DFT results

Within r2SCAN+rVV10, the band of the antisymmetric C-H stretch of CH3 bonded to N (the lower in wavenumber of 2 such; 7 modes per cell) at the reacting site before the step O-Mo(NMe2)3* → O-MoH(NMe2)2* + MeN=CH2 (earlier: Mo(NMe2)4 binds at O-H and loses NMe2 as HNMe2) on α-cristobalite SiO2(101) with 4.9 single silanols per nm² (1.6 nm² cell) (remark: such values missed their lab check in r2SCAN+rVV10) is found to have a lowest harmonic frequency in the band of 3000 cm-1 and a harmonic frequency ω of the band's highest-frequency mode of 3048 cm-1.
The band of the umbrella of CH3 bonded to N (2 modes per cell) at the reacting site after the step N-Hf(NH2)(NMe2)2* + NH3 → N-Hf(NH2)2(NMe2)* + HNMe2 (earlier: Hf(NMe2)4 binds at N-H and loses NMe2 as HNMe2, then NH3 replaces the grafted group's NMe2 with NH2, releasing HNMe2) on β-Si$_3$N$_4$(0001) covered with NH$_2$ (6.0 nm⁻²) and NH (6.0 nm⁻²) (1.5 nm² cell) was studied in r2SCAN+rVV10 (remark: such values missed their lab check in r2SCAN+rVV10; the product may have lower forms), where its lowest harmonic frequency in the band equals 1422 cm-1 and its harmonic frequency ω of the band's highest-frequency mode equals 1448 cm-1.